Simulation summary

We ran PBEsol on Ca3Sn2O7 [Cmc21] (remark: not checked against measurements) and found that its static k value (at 0 K) is 15. When orthorhombic lanthanum scandate [Pnma] is calculated with PBEsol, the static k value (at 0 K) is 32. When rutile titanium dioxide is calculated with LDA (remark: the same calculation in r2SCAN+rVV10 missed its lab check; functionals disagree over twofold along one direction; undoped rutile TiO2 comes out much too soft), the static k value (at 0 K) is 243. We ran LDA on gadolinium scandate [Pnma] and found that its static k value (at 0 K) is 24. We ran LDA on rhombohedral neodymium aluminate (remark: functionals give different space groups) and found that its static k value (at 0 K) is 23. When lead metastannate [R3c] is calculated with PBEsol (remark: not checked against measurements; the cell is polar, so this may be a frozen ferroelectric's response), the static k value (at 0 K) is 51. When Ruddlesden–Popper Ba3Sn2O7 is calculated with r2SCAN+rVV10 with PBEsol's Born charges and ε∞, the static k value (at 0 K) is 17. When cadmium zirconate [R3c] is calculated with LDA (remark: not checked against measurements), the static k value (at 0 K) is 26.